DFT results

## a 5-atom Ti cluster on bare tetragonal W2N(001), of the β-Mo2N type, unreacted with the surface
r2SCAN+rVV10 results
remark: this method missed its lab check; a larger cell may hold a lower, longer shape; rests on an intact structure that is metastable against reacting with the surface; the slab's magnetism may be an artefact; the surface is metastable, as it has a lower form
energy of the heaped or upright form less the flat-lying form: 1.16 eV

## clean Mo(110) surface, full inhibitor layer of acetone (bound by acetone → C3H5O* + ½ H2), A = 1.54 nm², θ = 4.6 molecules nm⁻²
RPBE//r2SCAN+rVV10 results
remark: r2SCAN+rVV10 missed its lab check on layers' densities and losses
mean reaction energy, ΔE_rxn, per molecule: -0.14 eV
reaction energy for re-adsorption of the most weakly bound molecule: 0.57 eV

## a-Al2O3 (7.2 OH/nm²), MoCl5 adsorbed on a full inhibitor layer of acetic acid (bound by AcOH + OH* → C2H3O2* + H2O; 5.4 per nm²), 1.11 nm² surface unit cell
transition-state theory on optB88-vdW//r2SCAN+rVV10 results
remark: not checked against measurements; one patch of a glass that a learned potential made; the reference layer relaxed to a lower form; the slab has a lower form; with estimated vibrations
Arrhenius desorption activation energy of the intact molecule at 400 °C: 1.14 eV
log10 k_des (k_des in s⁻¹) for desorption of the intact molecule at 250 °C: 8.4
log10 k_des (k_des in s⁻¹) for desorption of the intact molecule at 400 °C: 10.9
log10 k_des (k_des in s⁻¹) for desorption of the intact molecule at 550 °C: 12.4

## gas-phase reaction MoO2Cl → MoO2 + Cl
RPBE//PBE0-D3(BJ) results
reaction enthalpy ΔrH at T = 298 K: 425.1 kJ/mol

## SrMgPt (No. 62), structure optimized with r2SCAN, axes chosen so that c > a > b
r2SCAN + spin-orbit coupling + Boltzmann transport with a constant mean free path results
remark: not checked against measurements
[ρ(B) − ρ(0)]/ρ(0) (orbital, B ⊥ J, mean of three axes, Bλ = 100 T nm): 3.3 %
[ρ(B) − ρ(0)]/ρ(0) (orbital, B ⊥ J, mean of three axes, Bλ = 1000 T nm): 71 %
orbital Δρ∥/ρ0 averaged over three axes at Bℓ = 100 T·nm: 0.62 %
orbital Δρ∥/ρ0 averaged over three axes at Bℓ = 1000 T·nm: 10 %

## the aqueous cleavage of the Si-N bond of SiF3-NHSiH3 (a cluster model of silicon nitride) by NH3, 3 further explicit waters, etchant at 1 mol/L, associative path
ωB97M-V/SMD//B3LYP-D4 results
remark: this method missed its lab check; no saddle was found, so a constrained structure stands in for it
TS1 electronic energy relative to infinitely separated reactants (Si-O bond forming, H transferring): -24.1 kJ/mol

## CF2 adsorbed on chlorinated m-HfO2(-111) (2.3 nm⁻² terminal Cl, 6.9 nm⁻² bridging Cl), coverage 0.76 per nm², reacted: split into CFCl (with Cl from the surface, on Hf) and F (on Hf), 1 C-F bond opened
r2SCAN+rVV10 results
remark: not checked against measurements; other products may be lower
reactive adsorption energy from the gas (negative if exothermic): -1.00 eV

## CH3C(CH)CH3* on Ir(111)
optB88-vdW//rev-vdW-DF2 results
remark: the same calculation in rev-vdW-DF2 missed its lab check; some starts fell apart, so it may be short-lived
formation energy (reference species: CH4(g), H2(g)): 2.31 eV

## second transition state in the aqueous oxidation of the Ge-Ge bond of GeH(SiH3)2-GeH3 (a cluster model of SiGe) by HO2⁻, 3 further explicit waters, etchant at 1 mol/L, multistep oxidation; at this point: Ge-O forms and O-O breaks
ωB97M-V/SMD//B3LYP-D4 results
partial charge on the central Ge from IAO population analysis: -0.47 e
IAO charge q(Ge) of the leaving atom: 0.83 e
Wiberg bond index (WBI) for the incipient Ge–O bond: 0.15

## wurtzite zinc oxide (No. 186), Co-for-Zn substitution (Co_Zn)
DD-RSH-CAM results
remark: less sure for a partly filled d or f shell; a charge may not be stable; the host's gap may be too wide; this method missed its lab check
(3+/+) level relative to the valence band maximum: 0.06 eV
(3+/+) level's depth below the conduction band minimum: 3.88 eV

## dissociative electron capture by gaseous SeCl(NH2) to form the SeCl⁻ anion and neutral NH2
PBE0-D3(BJ)//ωB97X-D3(BJ) results
remark: not checked against measurements
minimum energy thermochemically required for the reaction at 0 K: 0.25 eV

## amorphous InGaO_x (In/Ga = 1/2), O atom (bonded to 1 In and 2 Ga; 3.66 Å from the defect) at an O vacancy holding one H (charge +1; as H on metal; the missing O was bonded to 1 In and 3 Ga; nearest metals Ga at 2.1 Å, Ga at 2.1 Å, In at 2.2 Å, Ga at 2.4 Å and Ga at 3.2 Å)
LAK on r2SCAN geometries results
remark: such values missed their lab check; a learned potential made the glass
¹⁷O QCC (C_Q): 4.10 MHz

## first intermediate in the cleavage of the Si–O bond of the SiO2 cluster model Si(OSiH3)(OH)F-OSiH3 by H3PO4 in aqueous solution, 3 further explicit waters, etchant at 1 mol/L, associative path; at this point: adduct
B3LYP-D4/C-PCM results
Si–O(leaving group) distance: 1.681 Å

## solid CH3GeNO (SMILES O=C=[N][GeH3]), molecular crystal, space group Pnma, 4 formula units per primitive cell
rev-vdW-DF2 results
remark: this method missed its lab check on differences between like compounds; probably too high, as the crystal has no thermal expansion or disorder
ΔS_sub(298 K, 1 bar): 176 J/(mol K)

## Zn-Ti co-doped wurtzite GaN with 25% Zn and 25% Ti on the cation sites, zero stress, one Ga24Zn12Ti12N48 SQS supercell, coherent switching path through the planar layered-hexagonal structure
r²SCAN results
remark: not checked against measurements
polarisation switching barrier: 238.5 meV per formula unit
E_reversed − E_initial (dopants fixed in place): 10.1 meV per formula unit
Psp (half the switching charge along c): 126.9 μC cm⁻²

## amorphous phase of In-Ga-Zn-O with 3:1:2 cation stoichiometry, O atom (bonded to 2 In and 1 Zn; 2.72 Å from the defect) at an O vacancy holding two H (charge 0; as two H on metals; the missing O was bonded to 2 In, 1 Ga and 1 Zn; nearest metals In at 2.1 Å, In at 2.1 Å, Ga at 2.3 Å, Zn at 2.8 Å and Ga at 3.3 Å)
LAK on r2SCAN geometries results
remark: such values missed their lab check; a learned potential made the glass; includes a lasting rearrangement of the glass
¹⁷O QCC (C_Q): 2.93 MHz

## *Mo(NH3)F5 → *Mo(NH2)(HF)F4 on β-Mo2N(001) (Mo/N termination)
rev-vdW-DF2 results
remark: a reactant or product has no intact minimum; further bonds break past the saddle
N-H separation at the saddle point for the dissociating bond: 1.17 Å
F-H bond length in the transition state (forming bond): 1.27 Å
magnitude of the imaginary frequency at the transition state in the rigid-slab approximation: 334 1/cm
transition-state net Bader charge of the adsorbate: -1.53 e
zero-point vibrational energy correction to the forward reaction barrier: -0.16 eV

## random zinc-blende In0.5Al0.5P alloy
r²SCAN results
average net atomic charge of Al from Bader analysis: 2.20 e
average net atomic charge of In from Bader analysis: 0.97 e
average net atomic charge of P from Bader analysis: -1.59 e

## amorphous phase of In-Ga-Zn-O with 1:3:2 cation stoichiometry, O atom (of a hydroxyl; neighbours Ga at 1.85 Å (which has 4 O), Zn at 2.12 Å (5 O); H at 0.968 Å; 0.97 Å from the defect) at interstitial H (charge +1; as a hydroxyl; nearest metals Ga at 2.4 Å, Zn at 2.5 Å, Zn at 2.8 Å, Zn at 2.9 Å and Zn at 2.9 Å)
LAK on r2SCAN geometries results
remark: such values missed their lab check; a learned potential made the glass
¹⁷O QCC (C_Q): 7.00 MHz
electric field gradient asymmetry parameter: 0.83

## Cd-doped layered hexagonal ZnO (25% of cation sites, layers held flat), fully relaxed Zn36Cd12O48 supercell, one special quasi-random structure
r2SCAN+rVV10 results
remark: not checked against measurements
cell parameter a: 3.511 Å
cell parameter c: 4.552 Å

## rhodium aluminide (No. 221), freestanding (110) thin film (t = 0.63 nm), slab of 3 atomic layers, ordered F adlayer (8 atoms/nm²) on the top surface, 300 K, transport along [001]
PBEsol on rescaled r2SCAN geometries results
remark: not checked against measurements
ballistic conductance per unit width: 5.38 G₀/nm
ballistic electrical conductance divided by cross-section area: 0.662 ×10¹⁵ S/m²
ballistic conductance per unit area relative to bulk: 1.37
conductivity ratio σ/σ_bulk assuming equal, constant relaxation times: 1.06
ballistic conductance relative to the clean film along the same crystal direction: 0.784

## osmium (No. 194), freestanding (0001) thin film (t = 0.86 nm), 4 ML thick
RPBE on rescaled r2SCAN geometries results
remark: not checked against measurements
per-atom excess energy E_exc vs. bulk (0 K): 0.576 eV atom⁻¹
excess energy per unit nominal surface area at 0 K: 2.79 J/m2

## the gas-phase dissociative electron attachment e⁻ + SiMe3(NCO) → SiMe2(NCO) + CH3⁻
CCSD(T)//ωB97X-D3(BJ) results
remark: not checked against measurements
minimum energy thermochemically required for the reaction at 0 K: 3.93 eV

## gas-phase dissociative electron attachment e⁻ + BH2(SMe) → BH2⁻ + SMe
B2GP-PLYP-D3(BJ)//ωB97X-D3(BJ) results
remark: not checked against measurements; a ground state's spin is unsure
minimum energy thermochemically required for the reaction at 0 K: 4.53 eV